Computed values

[GGA-PBEsol] Mg2CdPr in Fm-3m (remark: doubtful: it includes the strain energy of another functional's geometry): mixing energy relative to Mg3Pr and Cd3Pr in the Fm-3m structure = 16.84 meV/atom